crystal  space group  method  ΔH_f [eV per atom]  experimental value
TlAc₂CuSe₄  Cmcm  r2SCAN+rVV10  -1.6  -
Ca₄LaO(BO₃)₃  Cm  PBE  -3.0  -
VNiRu3Be3  R-3m  r²SCAN  -0.3  -
KHg₄  Cmcm  r²SCAN  -0.2  KHg4 (phase not stated): formation enthalpy = -90 kJ/mol, or -0.187 eV/atom
Sb2Te2S  Pm  r2SCAN+rVV10  -0.2  -
KCr₃S₅  C2/m  PBE  -0.9  -
Tl2AgAlF6  Fm-3m  PBE0  -2.5  -
Na₃FeF₆  Fm-3m  r2SCAN+U  -2.8  -
CrH  P63/mmc  r²SCAN  0.0  formation enthalpy = -6 kJ/mol (298 to 423 K)
IrBeAl  P-62m  PBE  -0.6  -
SiO₂  I-4  PBE  -2.7  SiO2 (α-quartz, P3121): formation enthalpy = -911 kJ/mol, or -3.15 eV/atom (298 K)
K₃BiO₄  Pmn2₁  PBE  -1.3  -
Zr₂Ti₂MoCu  P4/nmm  r²SCAN  -0.1  -
LuZnGa  P6₃mc  r²SCAN  -0.6  -
TcAsP₃  P-1  r²SCAN  -0.4  -
YH₂Cl  R-3m  r2SCAN+D4  -1.5  -
antifluorite Li₂Po  -  r2SCAN+rVV10  -1.0  -
FeV₃O₉  C2/c  r2SCAN+U  -2.2  -
Mn₃O₂F₆  C2/m  r2SCAN+U  -2.5  -
CsTlO2  P63/mmc  r²SCAN  -1.0  -
MnScTiO₄  C2/c  r2SCAN+U+rVV10  -3.1  -
K₃Pt₄Sn₄  I-43m  PBE  -0.4  -
Li₂SrRh₂  I4/mmm  r²SCAN  0.0  -
NdTe₂Se  Cmcm  optB86b-vdW  -1.2  -